Computed values

r2SCAN gives ThPt2Si2 (I4/mmm) (-3.6% biaxial strain in the (100) plane, other dimensions held) a mean nearest-neighbor separation of 2.502 Å, a min. Th–1NN distance of 3.126 Å and a maximum distance from Th to its first-shell neighbors of 3.221 Å.